We ran vdW-DF-cx on the (11-20) facet of KHBr2 [P63/mmc, hexagonal] (t_film = 12.8 Å) (remark: doubtful: it includes the strain energy of another functional's geometry) and found that its surface energy is 0.17 J/m2.
When a neutral missing Sb atom (site 2 of 4) in InGa4AlSb6 [Cm, monoclinic] (supercell size: 36 atoms, reference: pure elements) is calculated with MS-PBEl (remark: doubtful: it includes the strain energy of another functional's geometry), the formation energy is 2.99 eV.
When Ga3PAs2 [Pm] is calculated with BLYP, the calculated widest gap near the Fermi level is 0.857 eV and the calculated gap between filled and empty levels is 0.857 eV.
When Se-site P in Ge4SeTe3 [Cm, monoclinic] (1 in every 4 substituted) is calculated with rSCAN, the calculated widest gap near the Fermi level is 0.364 eV and the calculated gap between filled and empty levels is 0.000 eV.
We ran PET-OMAD-S (machine-learned potential) on Y-site Hf in YNiAl5 [P4/mmm, tetragonal] (1 in every 4 substituted) and found that its substitution energy is 0.32 eV.
We ran DFT (r2SCAN) on a neutral missing In atom (site 3 of 4) in In2AlN3 [Cm, monoclinic] (36-site supercell) and found that its mean outward shift of the defect site's first shell of neighbours is 0.084 Å and its largest shift of a host atom is 0.158 Å.
We ran r²SCAN+D3(BJ)-ATM on SbSeCl [C2/m] and found that its electron effective mass is 0.36 m_e.
When a neutral I vacancy (site 2 of 2) in ZrS2I2 [P-1] (30-atom cell) is calculated with HSE06+D3(BJ), the calculated widest gap near the Fermi level is 0.994 eV, the calculated gap between filled and empty levels is 0.928 eV, the net spin moment of the cell is 1 μB and the largest spin moment on one atom is 0.358 μB.